DFT results

ZrTiNi2Ge2 (R3m) was studied in DFT (PBEsol), where its electron effective mass m* equals 0.78 m₀. Cr incorporated on the Cu sublattice in chalcopyrite CuAlS2 (1 out of 10) was studied in r2SCAN+rVV10, where its ΔE_sub equals 0.44 eV.